Within HSE06 on r2SCAN geometries, an In atom (bonded to 5 O; to 6 O without the defect; 2.67 Å from the defect) at an O vacancy (charge +2; the missing O was bonded to 2 In, 1 Ga and 1 Zn; nearest metals Ga at 2.0 Å, Zn at 2.0 Å, In at 2.2 Å, In at 2.7 Å and In at 2.8 Å) in low-density a-InGaZnO4 (ρ = 5.53 g/cm³) (remark: such values missed their lab check, which had only other elements; a learned potential made the glass) is found to have a QCC C_Q for In-115 of 149 MHz.